Crystal & Symmetry & Case & expt. & Method & Remark & Result \\
\hline
La2MoO6 & I41/acd, tetragonal & Pm_La center & - & r²SCAN with HSE06 band edges & further charges may be stable; 4f levels left out & (2+/0) charge transition level above the VBM 0.64 eV; (2+/0) charge transition level below the CBM 3.36 eV \\
BiZn2VO6 & P-1, triclinic & Vac_Zn center, crystallographic site 2i, (x, y, z) = (0.28, 0.91, 0.59) & - & HSE06 hybrid DFT & further charges may be stable & (2+/+) charge transition level above the VBM 1.09 eV; (2+/+) charge transition level below the CBM 2.96 eV; (+/2−) charge transition level above the VBM 1.34 eV; (+/2−) charge transition level below the CBM 2.70 eV \\
Bi7Ta3O18 & P1 & interstitial O & - & HSE06 hybrid DFT & further charges may be stable & (0/2−) charge transition level above the VBM 1.31 eV; (0/2−) charge transition level below the CBM 2.35 eV \\
BaP4Te2 & Pnma, orthorhombic & V_P center, on the 4c site with fractional coordinates (0.38, 0.25, 0.12) & - & r²SCAN+rVV10 with HSE06 band edges & further charges may be stable & (+/−) charge transition level above the VBM 1.02 eV; (+/−) charge transition level below the CBM 0.68 eV \\
PbAs2O6 & P-31m, trigonal & Si_As center & - & HSE06 hybrid DFT & further charges may be stable & (+/−) charge transition level above the VBM 0.10 eV; (+/−) charge transition level below the CBM 3.76 eV \\
Sr3Mg2Cu2As4 & P-3m1, trigonal & V_Cu center & - & HSE06 hybrid DFT & - & (0/−) charge transition level above the VBM 0.02 eV; (0/−) charge transition level below the CBM 0.98 eV \\
quartz (silica) & P3221, trigonal & Mg_Si–B_Si complex & - & HSE06 hybrid DFT & - & (0/−) charge transition level above the VBM 3.26 eV; (0/−) charge transition level below the CBM 4.52 eV; (−/2−) charge transition level above the VBM 3.41 eV; (−/2−) charge transition level below the CBM 4.37 eV \\
gallium arsenide & - & As_Ga–As_Ga complex & - & r2SCAN meta-GGA & the host may rearrange around As_Ga–As_Ga(0) & (2+/0) charge transition level above the VBM 0.50 eV \\
Sr5Ti2N6 & C2/c & Al on Ti's site & - & HSE06 hybrid DFT & - & (0/−) charge transition level above the VBM 0.49 eV; (0/−) charge transition level below the CBM 2.10 eV \\
tantalum(V) nitride & Cmcm, orthorhombic & H_N center, 8f (0, 0.05, 0.12) & - & r²SCAN with HSE06 band edges & further charges may be stable & (2+/+) charge transition level above the VBM 2.22 eV; (2+/+) charge transition level below the CBM 0.01 eV; (+/0) charge transition level above the VBM 2.23 eV; (+/0) charge transition level below the CBM 0.00 eV \\
AgCuInGaTe4 & I-4, tetragonal & vanadium-on-Cu substitution & - & r²SCAN+rVV10 with HSE06 band edges & - & (2+/+) charge transition level above the VBM 0.14 eV; (2+/+) charge transition level below the CBM 0.96 eV; (+/0) charge transition level above the VBM 1.04 eV; (+/0) charge transition level below the CBM 0.06 eV \\
4H-silicon carbide & P63mc, hexagonal & Ga_C center, 2b site (1/3, 2/3, 0.44) & SiC (4H, P63mc): defect level above the valence band = 0.3 eV (for Ga, acceptor), defect level above the valence band = 290 meV (for Ga, acceptor, Hall effect) & r²SCAN with HSE06 band edges & further charges may be stable & (0/−) charge transition level above the VBM 1.81 eV; (0/−) charge transition level below the CBM 1.33 eV \\
ordered Mg0.75Zn0.25S & P-43m, cubic & Zn_S center & - & HSE06 hybrid DFT & further charges may be stable & (4+/2+) charge transition level above the VBM 0.67 eV; (4+/2+) charge transition level below the CBM 3.43 eV; (2+/+) charge transition level above the VBM 2.48 eV; (2+/+) charge transition level below the CBM 1.62 eV; (+/0) charge transition level above the VBM 2.77 eV; (+/0) charge transition level below the CBM 1.33 eV \\
ordered Mg0.25Zn0.75Se & P-43m, cubic & V_Se center & - & r²SCAN with HSE06 band edges & - & (2+/0) charge transition level above the VBM 1.52 eV; (2+/0) charge transition level below the CBM 1.11 eV \\
CdC4N2H4Cl2 & C2/m & H vacancy & - & HSE06 hybrid DFT & - & (+/0) charge transition level above the VBM 2.85 eV; (+/0) charge transition level below the CBM 1.00 eV; (0/−) charge transition level above the VBM 3.54 eV; (0/−) charge transition level below the CBM 0.30 eV \\
cubic SrTiO3 & Pm-3m & Ru on Sr's site & - & DD-RSH-CAM & further charges may be stable; The perfect crystal gains by a distortion that a defect or a carrier set off in the larger supercell, so it is probably unstable at 0 K, and these numbers are for the undistorted form & (4+/3+) charge transition level above the VBM 0.68 eV; (4+/3+) charge transition level below the CBM 3.58 eV; (3+/2+) charge transition level above the VBM 0.83 eV; (3+/2+) charge transition level below the CBM 3.43 eV; (2+/+) charge transition level above the VBM 1.96 eV; (2+/+) charge transition level below the CBM 2.30 eV \\
AgGa2AsSe2 & I-4m2 & Gd on Ag's site & - & HSE06 hybrid DFT & further charges may be stable; 4f levels left out & (2+/+) charge transition level above the VBM 0.87 eV; (2+/+) charge transition level below the CBM 0.04 eV; (+/0) charge transition level above the VBM 0.90 eV; (+/0) charge transition level below the CBM 0.01 eV \\
Bi3(TeO6)(BO3) & P63, hexagonal & V_Te center & - & DD-RSH-CAM & - & (−/2−) charge transition level above the VBM 2.27 eV; (−/2−) charge transition level below the CBM 2.57 eV; (2−/3−) charge transition level above the VBM 2.40 eV; (2−/3−) charge transition level below the CBM 2.44 eV; (3−/6−) charge transition level above the VBM 2.65 eV; (3−/6−) charge transition level below the CBM 2.20 eV \\
α-quartz GeO2 & P3121 & Al on Ge's site next to Si on Ge's site & - & PBE0 & - & (+/0) charge transition level above the VBM 0.84 eV; (0/−) charge transition level above the VBM 1.89 eV \\
Sr3Ga3SbSi2O14 & P321 & Sb vacancy & - & HSE06 hybrid DFT & - & (+/−) charge transition level above the VBM 1.75 eV; (+/−) charge transition level below the CBM 3.76 eV; (−/2−) charge transition level above the VBM 2.82 eV; (−/2−) charge transition level below the CBM 2.69 eV \\
La(CO3)F & P-62m & O vacancy, site 3g at 0.42 0 0.5 & - & DD-RSH-CAM & The perfect crystal gains by a distortion that a defect or a carrier set off in another calculation, so it is probably unstable at 0 K, and these numbers are for the undistorted form & (−/2−) charge transition level above the VBM 7.87 eV; (−/2−) charge transition level below the CBM 1.36 eV \\
AlTaO4 & C2/m & interstitial H & - & r²SCAN with HSE06 band edges & - & (+/−) charge transition level above the VBM 4.38 eV; (+/−) charge transition level below the CBM 1.36 eV \\
tetradymite (Bi2Te2S) & R-3m, rhombohedral & S_i center & - & r²SCAN+rVV10 with HSE06 band edges & further charges may be stable & (2+/0) charge transition level above the VBM 0.11 eV; (2+/0) charge transition level below the CBM 0.67 eV \\
monoclinic hafnium oxide & P21/c, monoclinic & V_O–V_Hf complex & - & r2SCAN meta-GGA & - & (2−/3−) charge transition level above the VBM 4.30 eV \\